MnPS3 (P-31m) by r²SCAN+rVV10 -> modulus of elasticity in shear 17.5 GPa, Young modulus 44.1 GPa, Poisson's ratio 0.26, volumetric mass density 2.95 g/cm3, bulk modulus 24.3 GPa, AU 6.5
barium metasilicate (BaSiO3) (No. 2) by r2SCAN -> modulus of elasticity in shear 25.0 GPa, Young modulus 66.5 GPa, Poisson's ratio 0.33, volumetric mass density 4.37 g/cm3, bulk modulus 64.6 GPa, AU 1.6 [measured: BaSiO3 (monoclinic): density = 4.4 g/cm³]
KNaReH9 (Pnma) by r2SCAN -> modulus of elasticity in shear 13.6 GPa, Young modulus 34.2 GPa, Poisson's ratio 0.26, volumetric mass density 3.45 g/cm3, bulk modulus 23.4 GPa, AU 0.08
Ga2Co3Mn3 (No. 47) by r2SCAN -> modulus of elasticity in shear 57.6 GPa, Young modulus 146 GPa, Poisson's ratio 0.26, volumetric mass density 7.82 g/cm3, bulk modulus 99.4 GPa, AU 5.7
FeMn3Te6 (No. 146) by r2SCAN -> modulus of elasticity in shear 20.7 GPa, Young modulus 54.0 GPa, Poisson's ratio 0.31, volumetric mass density 6.29 g/cm3, bulk modulus 46.0 GPa, AU 0.15
ZnIrSc3 (No. 63) by r2SCAN -> modulus of elasticity in shear 48.0 GPa, Young modulus 123 GPa, Poisson's ratio 0.28, volumetric mass density 6.80 g/cm3, bulk modulus 92.8 GPa, AU 0.35
rubidium cobalt trichloride (RbCoCl3) (No. 194) by r²SCAN+U+rVV10 -> modulus of elasticity in shear 8.1 GPa, Young modulus 21.7 GPa, Poisson's ratio 0.35, volumetric mass density 3.37 g/cm3, bulk modulus 23.7 GPa, AU 7.9
Ir5Sc2P2 (No. 123) by r2SCAN -> modulus of elasticity in shear 126 GPa, Young modulus 321 GPa, Poisson's ratio 0.27, volumetric mass density 13.7 g/cm3, bulk modulus 234 GPa, AU 0.04
YMg2Ru (Cmcm) by r2SCAN -> modulus of elasticity in shear 30.3 GPa, Young modulus 79.3 GPa, Poisson's ratio 0.31, volumetric mass density 4.64 g/cm3, bulk modulus 68.9 GPa, AU 1.1
Zr3NiPtCuAl3 (P-6) by r2SCAN -> modulus of elasticity in shear 71.4 GPa, Young modulus 184 GPa, Poisson's ratio 0.29, volumetric mass density 7.43 g/cm3, bulk modulus 148 GPa, AU 0.70
GaInZnSe2S2 (No. 1) by r2SCAN -> modulus of elasticity in shear 23.3 GPa, Young modulus 58.8 GPa, Poisson's ratio 0.26, volumetric mass density 4.58 g/cm3, bulk modulus 41.2 GPa, AU 1.1
ScTi4Fe5 (P4/mmm) by r2SCAN -> modulus of elasticity in shear 104 GPa, Young modulus 263 GPa, Poisson's ratio 0.27, volumetric mass density 6.55 g/cm3, bulk modulus 188 GPa, AU 0.42
ScNa3Cl6 (No. 14) by r2SCAN -> modulus of elasticity in shear 12.5 GPa, Young modulus 32.1 GPa, Poisson's ratio 0.28, volumetric mass density 2.31 g/cm3, bulk modulus 24.3 GPa, AU 0.48
CsCeP2S6 (P21/c) by r²SCAN+rVV10 -> modulus of elasticity in shear 11.5 GPa, Young modulus 30.0 GPa, Poisson's ratio 0.31, volumetric mass density 3.38 g/cm3, bulk modulus 25.5 GPa, AU 1.1
ZrCu5Zn7 (Imm2) by r2SCAN -> modulus of elasticity in shear 49.2 GPa, Young modulus 131 GPa, Poisson's ratio 0.33, volumetric mass density 8.16 g/cm3, bulk modulus 126 GPa, AU 0.50
La6As5Te (No. 12) by r²SCAN+rVV10 -> modulus of elasticity in shear 42.3 GPa, Young modulus 106 GPa, Poisson's ratio 0.25, volumetric mass density 6.14 g/cm3, bulk modulus 70.4 GPa, AU 1.0